First-principles data

BaZr0.75Hf0.25O3/BaSnO3 on BaZr0.75Hf0.25O3(001)
functional: a dielectric-dependent hybrid + spin-orbit coupling
remark: this method failed a lab check: barrier for electrons
conduction band lineup (BaSnO3 measured from BaZr0.75Hf0.25O3): -2.674 eV

Cmcm TiSi2(001) on P4/mmm PdHg(110)
functional: r2SCAN+rVV10
ideal work of separation (W_sep): 2.30 J/m²
shortest distance across the interface: 2.31 Å
Φ(TiSi2) − Φ(PdHg): 0.09 eV

marcasite-type NiSb2(010) grown on rhombohedral Y2C(0001)
functional: r2SCAN+rVV10
ideal work of separation (W_sep): 2.40 J/m²
shortest distance across the interface: 2.96 Å
Φ(NiSb2) − Φ(Y2C): 0.57 eV

hexagonal TaB2(10-11) grown on rhombohedral Ga2O3(0001)
functional: r2SCAN+rVV10
shortest distance across the interface: 2.08 Å
potential step due to the interface dipole: -0.25 eV